DFT results

Within LDA, H2INa (space group P21/m, No. 11) (remark: doubtful) is found to have a hole effective mass m_h* harmonically averaged over directions of 1.101 m_0.
Within PBEsol+D3(BJ), C22H18O2 (space group P-1, No. 2) (at 2 GPa) (remark: doubtful) is found to have a hole effective mass m_h* harmonically averaged over directions of 3.775 m_0.
ordered Ba0.5Sr0.5Se0.5Te0.5 (space group R3m, No. 160) was studied in TASK, where its hole effective mass m_h* harmonically averaged over directions equals 0.554 m_0.
Within PBEsol, LaSeTeTl (space group P-6m2, No. 187) is found to have a hole effective mass m_h* harmonically averaged over directions of 0.309 m_0, an isotropic shear modulus μ (Hill approximation) of 17.44 GPa, an E_VRH of 45.10 GPa, a second-order elastic constant C11 of 56.60 GPa and a second-order elastic constant C12 of 24.97 GPa.
Within MS2, aluminum nitride (+3% shear strain between [1-100] and [11-20]) (remark: doubtful: the result may have an error that comes from the set-up or the analysis) is found to have a hole effective mass m_h* harmonically averaged over directions of 0.688 m_0.
Ag2AlF6Na (space group Fm-3m, No. 225) (at 6 GPa) was studied in PBEsol+D3(BJ) (remark: doubtful), where its hole effective mass m_h* harmonically averaged over directions equals 3.150 m_0.
Ag2AlBiO4 (space group P2/m, No. 10) was studied in SCAN (remark: doubtful), where its hole effective mass m_h* harmonically averaged over directions equals 0.831 m_0.
Ag3BrI2 (space group Imm2, No. 44) was studied in r2SCAN, where its hole effective mass m_h* harmonically averaged over directions equals 0.547 m_0, its isotropic shear modulus μ (Hill approximation) equals 4.16 GPa, its E_VRH equals 11.93 GPa, its ν_VRH equals 0.434 and its longitudinal wave velocity of the polycrystalline aggregate equals 2.567 km s⁻¹.
Within r2SCAN, chalcopyrite copper aluminum telluride (+3% biaxial strain in the (001) plane, other dimensions held) is found to have a hole effective mass m_h* harmonically averaged over directions of 0.305 m_0, an energy difference ΔE with respect to the unstrained lattice of 17.23 meV/atom and a mean in-plane normal stress in the tension-positive convention of 3.198 GPa.
Within WC, ordered Ba0.5Ca0.5ZrO3 (space group Amm2, No. 38) (remark: doubtful) is found to have a hole effective mass m_h* harmonically averaged over directions of 1.721 m_0.
AgScSe2 (space group P-3m1, No. 164) (+2.25% biaxial strain in the (10-10) plane, other dimensions held) was studied in mBJ, where its hole effective mass m_h* harmonically averaged over directions equals 0.394 m_0.
Within rVV10, C2I4O2Pt2 (space group C2/c, No. 15) (at 2 GPa) is found to have a hole effective mass m_h* harmonically averaged over directions of 1.565 m_0.